Computed values

Compound & Space group & Case & Method & Remark & Result & expt. \\
\hline
orthorhombic Al$_{2}$GaInAs$_{2}$Sb$_{2}$ & Fmm2, #42 & - & DFT-PBEsol & - & incompressibility 58 GPa & - \\
trigonal GaIn$_{2}$Te$_{4}$ & P3m1, #156 & sheet, 1L & DFT-r2SCAN & - & electronic DOS in a window of about ±0.2 eV centered on the Fermi energy 0.499 states/eV per atom & - \\
monoclinic SiGe$_{5}$C$_{4}$ & Cm, #8 & - & DFT-PBEsol & doubtful: it includes the strain energy of another functional's geometry & ΔE$_{mix}$ vs. Cm Si$_{3}$C$_{2}$ and Cm Ge$_{3}$C$_{2}$ 55.80 meV/atom & - \\
orthorhombic SnGeO$_{4}$ & Cmmm, #65 & (010) surface plane, t$_{film}$ = 10.0 Å & vdW-DF2 & - & computed E$_{g}$ 0.65 eV & - \\
Hf2ZrCN2 & I4mm & - & PET-OMat-S (machine-learned potential) & - & mean atomic volume 12.1 Å³ per atom & - \\
trigonal Ba$_{3}$P & P-31m, #162 & substitutional Sr on the Ba site (Sr$_{Ba}$), 1 out of 18 & r2SCAN+SOC & - & electronic DOS in a window of about ±0.4 eV centered on the Fermi energy 1.060 states/eV per atom & - \\
zinc-blende GaAs & F-43m & (110) surface, 8.0 Å film & LAK & - & EA 3.81 eV & electron affinity = 4.07 eV (single crystal, (110) face, photoelectric threshold minus gap) \\
Sn$_{3}$GeN$_{2}$Br$_{2}$ & - & sheet & SCAN & doubtful & EA 4.74 eV & - \\
tetragonal Nb$_{2}$Hf$_{2}$C$_{2}$PN & I4/mmm, #139 & - & DFT-PBEsol & - & crystallographic density D$_{x}$ 9.996 g/cc; average nearest-neighbor distance 2.247 Å; lattice parameter a 4.694 Å; c-axis length 9.226 Å; average distance from N to its 6 nearest neighbors 2.276 Å; average distance from P to its 6 nearest neighbors 2.390 Å & - \\
Cd3SSe2 & I-4m2 & (100) surface, 6.5 Å film & revPBE & doubtful: it includes the strain energy of another functional's geometry & specific surface energy 0.31 J/m² & - \\
monoclinic NiPtRu$_{2}$ & C2/m, #12 & (010) surface plane, t$_{film}$ = 4.0 Å & DFT-PBE & - & electronic DOS in a window of about ±0.2 eV centered on the Fermi energy 2.147 states/eV per atom & - \\
monoclinic CdPbBr$_{4}$ & P2/m, #10 & neutral Cd-site vacancy (V$_{Cd}$), 24-atom host supercell & rev-vdW-DF2 & - & avg. 1NN radial relaxation around the defect (+ outward, − inward) 0.144 Å; maximum atomic displacement in the host lattice 0.200 Å & - \\
sinoite (Si$_{2}$N$_{2}$O) & - & (010) surface plane, t$_{film}$ = 5.5 Å & SevenNet-0 (machine-learned potential) & - & specific surface energy 2.14 J/m² & - \\
orthorhombic PdCdO$_{2}$ & Pmna, #53 & (110) surface plane, t$_{film}$ = 5.3 Å & DFT (LDA) & doubtful: it includes the strain energy of another functional's geometry & specific surface energy 1.27 J/m² & - \\
triclinic WNbS$_{4}$ & P1, #1 & - & optB88-vdW & - & mean atomic volume 18.8 Å³ per atom & - \\
orthorhombic ZnCd$_{4}$S$_{3}$Se$_{2}$ & Imm2, #44 & (100) surface plane, t$_{film}$ = 4.1 Å & optB86b-vdW & - & VBM depth below vacuum 6.02 eV & - \\